Simulation summary

compound & space group & method & shear modulus G [GPa] & modulus of elasticity in tension [GPa] \\
\hline
K-phase YSiO2N & C2/c & r2SCAN & 69 & 175 \\
BaMg$_{12}$ & I4/mmm & r2SCAN+rVV10 & 25 & 61 \\
Sc$_2$HfS$_4$ & Cmmm & r2SCAN+rVV10 & 57 & 139 \\
Nb$_3$Mo & Fm-3m & r2SCAN & 28 & 81 \\
BaAg2Hg2O4 & P4/nbm & r2SCAN & 20 & 54 \\
BaGe & Cmcm & r2SCAN & 20 & 50 \\
CrFe$_3$B$_2$ & Fmm2 & r2SCAN & 154 & 379 \\
Zr$_5$RuSb$_3$ & P6$_3$/mcm & PBEsol & 43 & 115 \\
(H$_3$O)$_4$HfRuF$_{12}$ & P-1 & r2SCAN+rVV10 & 10 & 24 \\
GdRh$_2$Zn & P4/mmm & r2SCAN & 54 & 144 \\
Sr3Bi2O & Cmcm & r2SCAN+rVV10 & 23 & 59 \\
Hf$_2$Nb$_3$Si$_4$ & P2$_1$/c & r2SCAN & 117 & 290 \\
K4CrO4 & P-1 & r2SCAN & 14 & 37 \\
PbVTeO6 & P-31c & r2SCAN & 45 & 117 \\
Au$_2$InGaO$_4$ & P-3m1 & r2SCAN & 43 & 118 \\
ZrIrIn & P-62m & r2SCAN+rVV10 & 64 & 169 \\
Ho$_5$Tl$_4$ & P6$_3$/mcm & r2SCAN & 30 & 78 \\
NaNi$_3$O$_5$ & Pnma & r2SCAN & 68 & 175 \\
Y$_2$Mo$_2$O$_7$ & Fd-3m & r2SCAN & 87 & 227 \\
B2 YIr & - & r2SCAN & 46 & 124 \\
Sc3Mg3Pd2 & P4/mmm & r2SCAN & 38 & 96 \\
GeSb$_4$Se$_7$ & P-3m1 & r2SCAN+rVV10 & 24 & 60 \\
InSb$_2$Se$_3$ & P-3m1 & r2SCAN+rVV10 & 11 & 30 \\
PbFCl-type lead fluoroiodide & - & r2SCAN+rVV10 & 15 & 37 \\